Task: estimate the ωB97M-V//r2SCAN+rVV10 result for the ligand transfer F* + NbCl5 → Cl* + NbFCl4, which hands Cl to a top Ga atom (originally bonded to 5 F) on GaF₃(01-12) at its fivefold site (2.01 nm² surface cell) (remark: not checked against measurements).
Answer: adsorption energy of the reactant in the initial state, negative when bound -1.80 eV

Task: estimate the ωB97M-V//r2SCAN+rVV10 result for the reaction PH3(g) → PH2* + H* (dissociative adsorption; PH2 goes to the Ga atom and H to the N atom) at two bonded surface atoms (bare Ga and bare N) on unpassivated clean GaAs(110) surface (1.35 nm² surface cell) (remark: not checked against measurements).
Answer: ΔE_ads before reaction (negative if bound) -0.79 eV, ΔE_rxn from the separated reactants to the product -1.68 eV and energy of the product at the best site found, relative to the separated reactants -1.97 eV

Q: What does rev-vdW-DF2//r2SCAN+rVV10 give for the etch step (*O)Si(OH)3 + H2O(g) → *OH + Si(OH)4(g) (H2O breaking the last Si-O back bond; once the site has reacted with 2 H2O) on amorphous SiO₂ surface with 1.4 free OH/nm² (surface Si with pre-reaction bonds to O of 1.61, 1.63, 1.63 and 1.63 Å, of which the 1.63 Å one breaks, lateral cell area 1.45 nm²) (remark: not checked against measurements; one patch of a glass that a learned potential made; one site of one small amorphous model; the reference surface relaxed to a lower form; the surface is metastable, as it has a lower form)?
A: The energy of adsorption before reaction (negative = favourable) is -0.68 eV, the energy of reaction for infinitely separated reactants and products is 0.89 eV, the ΔE_rxn from isolated reactants to adsorbed products (before desorption) is -0.19 eV and the desorption energy of the gas-phase product is 1.08 eV.

Q: What does HSE06-D3(BJ)//r2SCAN+rVV10 give for the ligand transfer F* + HCOOH → HCOO* + HF, which hands HCOO to a top Hf atom (originally bonded to 6 F) on HfF₄ (100) (1.52 nm² surface cell) (remark: not checked against measurements)?
A: The adsorption energy of the reactant in the initial state, negative when bound is -1.57 eV, the energy of reaction from the isolated reactants to the adsorbed products, without desorption is -0.91 eV and the reaction energy ΔE = E(separated products) − E(separated reactants), lowest-energy surface structure found is -0.47 eV.

Q: What does RPBE//r2SCAN+rVV10 give for the reaction N-TiI3* + NH3 → N-TiI2(NH2)* + HI (co-reactant's ligand exchange; following N-H* + TiI4 → N-TiI3* + HI; the grafted Ti is bonded to one N and two NH of the surface) on TiN(111), with a full layer of NH in the places of the next N (0.93 nm² cell) (remark: not checked against measurements; the reference surface isn't in its lowest form)?
A: The ΔE_ads before reaction (negative if bound) is -0.35 eV, the E_rxn (separated products vs. separated reactants) is 0.90 eV, the overall reaction energy at the best site found, separated reactants to separated products is 0.75 eV, the energy of reaction from isolated reactants to adsorbed products, before any product desorbs is 1.15 eV and the desorption energy of the gaseous product is -0.25 eV.

Q: What does rev-vdW-DF2//r2SCAN+rVV10 give for the etch step CH3F(g) → CH3 (on 1 Si) + F (on 1 Si) (CH3F breaking its C-F bond) on Si(111)(2×2) surface reconstructed with adatoms and rest atoms, no adsorbates (1.54 nm² surface cell) (remark: not checked against measurements)?
A: The adsorption energy of the reactant in the initial state, negative when bound is -0.25 eV and the ΔE from the separated reactants to the product is -3.58 eV.

Q: What does rev-vdW-DF2//r2SCAN+rVV10 give for the reaction O-ZnEt* + O → O-ZnO* + Et (ligand's substitution by a radical; following O-H* + ZnEt2 → O-ZnEt* + C2H6; the grafted Zn is bonded to one O and one OH of the surface) on hydroxylated wz-ZnO(0001) with 5.6 bridging OH per nm² (1.08 nm² surface cell) (remark: not checked against measurements; charge probably enters the slab's conduction band, so it's sensitive to the k-mesh and method; its electronic state is in doubt; the polar slab has an unscreened field; the surface has already gained unpaired spins)?
A: The ΔE_ads before reaction (negative if bound) is -2.27 eV.

Task: estimate the r2SCAN+rVV10 result for the reaction N2H4 → NHNH2* + H* (dissociative adsorption) on bare HfO₂(-111) (monoclinic) (1.31 nm² supercell) (remark: not checked against measurements).
Answer: pre-reaction adsorption energy (negative = energetically favorable) -2.12 eV, ΔE_rxn (separated reactants → product) -1.27 eV and ΔE_rxn relative to the separated reactants, best site found -1.95 eV

Q: What does RPBE//r2SCAN+rVV10 give for the reaction O-H* + ZnEt2 → O-ZnEt* + C2H6 (first ligand exchange) on hydroxylated α-Al₂O₃(0001) (5.1 terminal OH nm⁻², 5.1 bridging OH nm⁻²) (1.37 nm² supercell) (remark: not checked against measurements)?
A: The pre-reaction adsorption energy (negative = energetically favorable) is 0.54 eV, the energy of reaction ΔE_r (reactants and products both separated) is -1.23 eV, the reaction energy ΔE at the best site sampled, with reactants and products at infinite separation is -0.95 eV, the E(adsorbed products before desorption) − E(separated reactants) is -1.02 eV and the desorption energy of the gas-phase product is -0.22 eV.

Task: estimate the rev-vdW-DF2//r2SCAN+rVV10 result for the reaction SiH2(NEt2)2 → SiH2(NEt2)* + NEt2* (dissociative adsorption) on unpassivated Ge(100) p(2×2) surface with buckled dimers (1.28 nm² surface cell) (remark: not checked against measurements).
Answer: ΔE_ads before reaction (negative if bound) -1.12 eV, ΔE_rxn from the separated reactants to the product -0.93 eV and energy of the product at the best site found, relative to the separated reactants -1.12 eV

Q: What does r2SCAN+rVV10 give for the reaction N-GaMe2* + NH2 → N-GaMe(NH2)* + Me (ligand's substitution by a radical; following N-H* + GaMe3 → N-GaMe2* + CH4; the grafted Ga is bonded to one N and one NH2 of the surface) on GaN(10-10), with one NH2 on each top Ga and one H on each top N (0.99 nm² cell) (remark: not checked against measurements)?
A: The ΔE_ads before reaction (negative if bound) is -0.22 eV, the E_rxn (separated products vs. separated reactants) is -0.88 eV, the energy of reaction from isolated reactants to adsorbed products, before any product desorbs is -1.12 eV and the desorption energy of the gaseous product is 0.24 eV.

Q: What does HSE06-D3(BJ)//r2SCAN+rVV10 give for the reaction O-H* + SnMe4 → O-SnMe3* + CH4 (first ligand exchange) on rutile SnO₂(110), hydroxylated with 4.7 terminal OH/nm² and 4.7 bridging OH/nm² (1.29 nm² surface cell) (remark: not checked against measurements; sensitive to the slab's thickness)?
A: The ΔE_ads before reaction (negative if bound) is -0.55 eV, the E_rxn (separated products vs. separated reactants) is -1.14 eV, the energy of reaction from isolated reactants to adsorbed products, before any product desorbs is -1.36 eV and the desorption energy of the gaseous product is 0.21 eV.

Task: estimate the RPBE//r2SCAN+rVV10 result for the reaction H(g) + NH2* → NH* + H2(g) (abstraction by a radical) at a surface C atom on otherwise hydrogen-terminated diamond(111) (neighbouring C site occupied by H, cell area 0.88 nm²) (remark: not checked against measurements).
Answer: ΔE_ads before reaction (negative if bound) 0.07 eV, E_rxn (separated products vs. separated reactants) -0.39 eV, energy of reaction from isolated reactants to adsorbed products, before any product desorbs -0.39 eV and desorption energy of the gaseous product 0.00 eV

Task: estimate the RPBE//r2SCAN+rVV10 result for the etch step CHF3(g) → CF2 (near the surface, with no covalent bond to it) + F (on 2 Ga) + H (on 1 O) (CHF3 breaking its C-F bond) on bare β-Ga₂O₃(010) slab (1.37 nm² surface cell) (remark: not checked against measurements; the surface is metastable, as it has a lower form).
Answer: energy of adsorption before reaction (negative = favourable) 0.00 eV and reaction energy ΔE_r (product relative to isolated reactants) 0.46 eV

Task: estimate the rev-vdW-DF2//r2SCAN+rVV10 result for the ligand transfer F* + TiCl4 → Cl* + TiFCl3, which hands Cl to the added Zr atom (originally bonded to 6 F; already with 2 Cl in place of as many F) on β-ZrF4(100) with one added ZrF4 unit (1.54 nm² cell) (remark: not checked against measurements).
Answer: adsorption energy of the reactant in the initial state, negative when bound -0.53 eV and energy of reaction from the isolated reactants to the adsorbed products, without desorption -0.09 eV

Task: estimate the RPBE//r2SCAN+rVV10 result for the etch step (*N)2(*NH)Si(NH2) + HCl(g) → (*N)2(*NH)SiCl + NH3(g) (HCl replacing NH2) on amorphous Si₃N₄ substrate covered with NH₂ at 4.3 per nm² and NH at 4.3 per nm² (surface Si with pre-reaction bonds to N of 1.71, 1.71, 1.81 and 1.85 Å, of which the 1.71 Å one breaks, lateral cell area 1.16 nm²) (remark: not checked against measurements; a proton is already shared or passed in the adsorbed state; one patch of a glass that a learned potential made; one site of one small amorphous model; the surface is metastable, as it has a lower form).
Answer: energy of adsorption before reaction (negative = favourable) -0.65 eV

Task: estimate the RPBE//r2SCAN+rVV10 result for the reaction SiH4 → SiH3* + H* (dissociative adsorption) on clean Co(0001) (0.84 nm² surface cell) (remark: not checked against measurements).
Answer: ΔE_ads before reaction (negative if bound) -1.03 eV, ΔE_rxn from the separated reactants to the product -1.19 eV and energy of the product at the best site found, relative to the separated reactants -1.26 eV

Task: estimate the r2SCAN+rVV10 result for the reaction O-H* + AlCl3 → O-AlCl2* + HCl (first ligand exchange) on anatase TiO₂(001) with a terminal hydroxyl coverage of 4.7 OH/nm² (1.28 nm² surface cell) (remark: not checked against measurements).
Answer: ΔE_ads before reaction (negative if bound) -2.22 eV, E_rxn (separated products vs. separated reactants) -1.63 eV, energy of reaction from isolated reactants to adsorbed products, before any product desorbs -1.97 eV and desorption energy of the gaseous product 0.33 eV

Task: estimate the rev-vdW-DF2//r2SCAN+rVV10 result for the ligand transfer F* + Hacac → acac* + HF, which hands acac to a top Ba atom (originally bonded to 7 F) on BaF₂ (111) (1.48 nm² surface cell) (remark: not checked against measurements).
Answer: adsorption energy of the reactant in the initial state, negative when bound -0.70 eV, reaction energy at infinite separation of both reactants and products 0.39 eV, energy of reaction from the isolated reactants to the adsorbed products, without desorption -0.34 eV and product desorption energy 0.72 eV

Task: estimate the RPBE//r2SCAN+rVV10 result for the reaction BH3 → BH2* + H* (dissociative adsorption) on clean Rh(111) (0.99 nm² surface cell) (remark: not checked against measurements; its electronic state is in doubt; r2SCAN+rVV10's magnetism here may be an artefact).
Answer: ΔE_ads before reaction (negative if bound) -1.96 eV

Task: estimate the HSE06-D3(BJ)//r2SCAN+rVV10 result for the reaction OH* + tBuOH → OtBu* + H2O (surface group's replacement) on hydroxylated h-La₂O₃(0001) with 10.0 OH/nm² (1.20 nm² surface cell) (remark: not checked against measurements).
Answer: ΔE_ads before reaction (negative if bound) -1.23 eV

Task: estimate the HSE06-D3(BJ)//r2SCAN+rVV10 result for the ligand transfer F* + B(CH3)3 → CH3* + BF(CH3)2, which hands CH3 to a top Zr atom (originally bonded to 5 F and 3 O) on fluorinated monoclinic ZrO2(-111), with 18.0 F per nm² (1.33 nm² cell) (remark: not checked against measurements; the starting site has a lower form; the surface is metastable, as it has a lower form).
Answer: adsorption energy of the reactant in the initial state, negative when bound -0.46 eV, reaction energy at infinite separation of both reactants and products 0.63 eV, energy of reaction from the isolated reactants to the adsorbed products, without desorption 0.50 eV and product desorption energy 0.13 eV

Task: estimate the HSE06-D3(BJ)//r2SCAN+rVV10 result for the etch step NF3(g) → F (on 1 Ge) + NF2 (on 1 O) (NF3 breaking its N-F bond) on clean rutile-type GeO₂(110) (1.07 nm² surface cell) (remark: not checked against measurements; sensitive to the slab's thickness).
Answer: energy of adsorption before reaction (negative = favourable) -0.20 eV and reaction energy ΔE_r (product relative to isolated reactants) -1.66 eV

Q: What does rev-vdW-DF2//r2SCAN+rVV10 give for the reaction Ga(CH3)3(g) + H* → Ga(CH3)2* + CH4(g) (exchange with a surface group; the molecule's C atom bonds to the surface group's H atom, and the rest of the molecule stays on the surface) at a surface N atom on hydrogen-terminated InN(000-1) surface (H adatoms at 0.75 per surface atom, 1.30 nm² cell) (remark: not checked against measurements)?
A: The ΔE_ads before reaction (negative if bound) is -1.56 eV, the E_rxn (separated products vs. separated reactants) is -0.71 eV, the energy of reaction from isolated reactants to adsorbed products, before any product desorbs is -0.88 eV and the desorption energy of the gaseous product is 0.17 eV.